| compound | system | method | remark | result |
|---|---|---|---|---|
| amorphous HfO2 with 6.7 OH per nm² | reaction MoCl5 → MoCl4* + Cl* at a full inhibitor layer of acetic acid (bound by AcOH + OH* → C2H3O2* + H2O; 6.7 per nm²), less one molecule per cell,, 1.19 nm² cell | r2SCAN+rVV10 | not checked against measurements; a higher saddle may lie on the way; an unconfirmed saddle; one patch of a glass that a learned potential made | apparent barrier (transition state vs. separated reactants) 2.15 eV; Ea from the adsorbed state 3.64 eV; inhibitor-induced shift in transition-state energy (inhibited minus uninhibited surface, each at its best site) 4.73 eV |
| amorphous SiO2 with 4.1 OH/nm² | reaction [CH3O3S]* + Hf(NMe2)4 → NMe2* + [CH3O3S]Hf(NMe2)3 (Hf(NMe2)4 = tetrakis(dimethylamido)hafnium) at a full inhibitor layer of methanesulfonic acid (bound by MeSO3H + OH* → CH3SO3* + H2O; 3.4 per nm²), less one molecule per cell,, lateral cell area: 1.45 nm² | ωB97M-V//r2SCAN+rVV10 | not checked against measurements; a higher saddle may lie on the way; an unconfirmed saddle; one patch of a glass that a learned potential made; the slab has a lower form | apparent barrier (transition state vs. separated reactants) -0.70 eV; Ea from the adsorbed state 0.22 eV |
| native-oxide model for ruthenium consisting of a disordered RuO2 layer on Ru(0001) with 3.8 OH per square nanometre | reaction [C4H9S]* + Ru(tmm)(CO)3 → [C4H9S]Ru(tmm)(CO)2* + CO (Ru(tmm)(CO)3 = tricarbonyl(trimethylenemethane)ruthenium) at a full inhibitor layer of butanethiol (bound by BuSH + OH* → C4H9S* + H2O; 3.8 per nm²), less one molecule per cell,, lateral cell area: 1.57 nm² | optB88-vdW//r2SCAN+rVV10 | not checked against measurements; an unconfirmed saddle; its electronic state is in doubt; one patch of a glass that a learned potential made; the reference layer relaxed to a lower form | apparent barrier (transition state vs. separated reactants) 1.19 eV; Ea from the adsorbed state 1.92 eV |
| bare Ru(0001) slab | reaction Ru(tmm)(CO)3 → C7H5O3Ru* + H* (by C-H scission; Ru(tmm)(CO)3 = tricarbonyl(trimethylenemethane)ruthenium) at a full inhibitor layer of HCOOH (bound by HCOOH → CHO2* + ½ H2; 7.6 per nm²), less one molecule per cell,, lateral cell area: 1.57 nm² | r2SCAN+rVV10 | not checked against measurements; an unconfirmed saddle; the inhibitors move aside, over an unknown barrier | apparent barrier (transition state vs. separated reactants) 0.97 eV; Ea from the adsorbed state 1.80 eV; inhibitor-induced shift in transition-state energy (inhibited minus uninhibited surface, each at its best site) 4.60 eV |
| bare W(110) slab | reaction [C2H5S]* + HfCl4 → Cl* + [C2H5S]HfCl3 at a full inhibitor layer of diethyl disulfide (bound by Et2S2 → 2 C2H5S*; 2.7 per nm²), lateral cell area: 1.48 nm² | optB88-vdW//r2SCAN+rVV10 | not checked against measurements; from a constrained structure, not a true saddle | apparent barrier (transition state vs. separated reactants) 0.11 eV; Ea from the adsorbed state 0.73 eV |
| amorphous Ta2O5 (4.7 OH/nm²) after the reaction Mo(CO)6 → Mo(CO)5* + CO | reaction Mo(CO)5* + H2 → Mo(CO)4(H2)* + CO, lateral cell area: 1.27 nm² | HSE06-D3(BJ)//r2SCAN+rVV10 | not checked against measurements; one patch of a glass that a learned potential made; the ligand could probably leave far faster unaided; the reference surface relaxed to a lower form; the saddle may be that of another motion; the slab has a lower form | apparent barrier (transition state vs. separated reactants) 0.86 eV |
| TiN(100) (clean surface) | reaction [C5H9O2]* + MoO2Cl2 → Cl* + [C5H9O2]MoO2Cl* at a full inhibitor layer of pivalic acid (bound by tBuCOOH → C5H9O2* + ½ H2; 3.9 per nm²), less one molecule per cell,, lateral cell area: 1.78 nm² | r2SCAN+rVV10 | not checked against measurements; a higher saddle may lie on the way; an unconfirmed saddle; other bonds change too | apparent barrier (transition state vs. separated reactants) 1.27 eV |
| amorphous Al2O3 with 7.2 OH/nm² | reaction Mo(CO)6 → Mo(CO)5* + CO at a full inhibitor layer of butanoic acid (bound by nPrCOOH + OH* → C4H7O2* + H2O; 4.5 per nm²), less one molecule per cell,, lateral cell area: 1.11 nm² | optB88-vdW//r2SCAN+rVV10 | not checked against measurements; an unconfirmed saddle; one patch of a glass that a learned potential made; the reference layer relaxed to a lower form; the slab has a lower form | apparent barrier (transition state vs. separated reactants) 1.00 eV; Ea from the adsorbed state 2.10 eV |
| wurtzite CoO(0001) with 5.7 bridging OH per nm² (a model of cobalt's native oxide) | reaction Ru(tmm)(CO)3 → C7H5O3Ru* + H* (by C-H scission; Ru(tmm)(CO)3 = tricarbonyl(trimethylenemethane)ruthenium) at a full inhibitor layer of acetic acid (bound by AcOH + OH* → C2H3O2* + H2O; 5.7 per nm²), 1.40 nm² cell | rev-vdW-DF2//r2SCAN+rVV10 | not checked against measurements; from a constrained structure, not a true saddle; this method nearly closes the oxide's gap | apparent barrier (transition state vs. separated reactants) 3.04 eV; Ea from the adsorbed state 3.39 eV; inhibitor-induced shift in transition-state energy (inhibited minus uninhibited surface, each at its best site) 2.71 eV |
| bare Cu(111) slab | reaction RuCp2 → C10H9Ru* + H* (by C-H scission; RuCp2 = bis(cyclopentadienyl)ruthenium) at a full inhibitor layer of acetic acid (bound by AcOH → C2H3O2* + ½ H2; 6.7 per nm²), less one molecule per cell,, lateral cell area: 1.48 nm² | optB88-vdW//r2SCAN+rVV10 | not checked against measurements; an unconfirmed saddle; the inhibitors move aside, over an unknown barrier | apparent barrier (transition state vs. separated reactants) 2.02 eV; Ea from the adsorbed state 2.76 eV; inhibitor-induced shift in transition-state energy (inhibited minus uninhibited surface, each at its best site) 1.62 eV |
| hydroxylated monoclinic ZrO2(-111), with 4.5 bridging OH per nm² | reaction O-H* + HfCl4 → O-HfCl3* + HCl at a full inhibitor layer of (dimethylamino)trimethylsilane (bound by SiMe3(NMe2) + H* → SiC3H9* + C2H7N; 3.0 per nm²), 1.33 nm² cell | optB88-vdW//r2SCAN+rVV10 | not checked against measurements; a higher saddle may lie on the way; from a constrained structure, not a true saddle; the true top may be higher | apparent barrier (transition state vs. separated reactants) 0.82 eV; Ea from the adsorbed state 1.28 eV; inhibitor-induced shift in transition-state energy (inhibited minus uninhibited surface, each at its best site) 2.93 eV |
| bare Mo(110) slab | reaction MoCl5 → MoCl4* + Cl* at a full inhibitor layer of butylphosphonic acid (bound by BuPO3H2 → PC4H10O3* + ½ H2; 5.9 per nm²), lateral cell area: 1.54 nm² | optB88-vdW//r2SCAN+rVV10 | not checked against measurements; from a constrained structure, not a true saddle | apparent barrier (transition state vs. separated reactants) 6.61 eV |
| hydrogenated amorphous silicon nitride (SiN:H) with 20% H (modelled as Si44N62H26) | reaction Si-N + HF → Si-F + H-N of one molecule with one Si-N bond, at one 1.76 Å bond picked as typical, with the attacked Si bonded to 4 N, and the leaving N to 3 Si at angles of 120° and 122° to the bond | PBE0-D3(BJ) on r2SCAN+rVV10 geometries | barely checked against measurements; the glass is a bond-switching model; probably about 0.2 eV too low, to judge by coupled cluster on molecules; the highest of 2 saddles; the attacked bond doesn't fully break; a higher saddle may lie on the way | transition state energy ETS (referenced to the free gas and pristine glass) 0.69 eV; barrier height from the molecule's lowest-energy configuration adjacent to the bond 0.99 eV |
| amorphous Si3N4 with surface densities of 4.3 NH2 and 4.3 NH per nm² | reaction Mo(CO)6 → MoC6O6(NH2)* (in which the surface's Si-N bond parts, with what it took from the surface in brackets) at a full inhibitor layer of trichloro(propyl)silane (bound by Si(nPr)Cl3 + H* → SiC3H7Cl2* + HCl; 2.6 per nm²), lateral cell area: 1.16 nm² | ωB97M-V//r2SCAN+rVV10 | not checked against measurements; a higher saddle may lie on the way; an unconfirmed saddle; its edge-sharing tetrahedra may be unusually reactive; one patch of a glass that a learned potential made; the slab has a lower form | apparent barrier (transition state vs. separated reactants) 2.74 eV; Ea from the adsorbed state 3.42 eV; inhibitor-induced shift in transition-state energy (inhibited minus uninhibited surface, each at its best site) 1.58 eV |
| a-SiCN:H with 39 at.% H (modeled as Si36N22C28H54) | reaction Si-C + H2S → Si-SH + H-C of one molecule with one Si-C bond, Si–C scission at a site chosen as representative, 1.85 Å bond, target Si bound to 1 H, 1 N and 2 C, leaving-group C to 1 H and 3 Si at 106°, 110° and 116° to the cleaved bond | r2SCAN on r2SCAN+rVV10 geometries | barely checked against measurements; the glass is a bond-switching model; probably about 0.2 eV too low, to judge by coupled cluster on molecules | transition state energy ETS (referenced to the free gas and pristine glass) 3.28 eV; barrier height from the molecule's lowest-energy configuration adjacent to the bond 3.17 eV |
| bare Co(0001) slab | reaction MoOCl4 → MoCl4* + O*, lateral cell area: 0.84 nm² | optB88-vdW//r2SCAN+rVV10 | r2SCAN+rVV10 missed its lab check on barriers; other bonds change too; the path was followed in a higher electronic state | apparent barrier (transition state vs. separated reactants) -2.82 eV |